Formula & Space group & Functional & V/N [A^3/atom] \\
\hline
Ag$_2$InGaSe$_4$ & I$\bar{4}$, No. 82 & PBE0 & 26.6 \\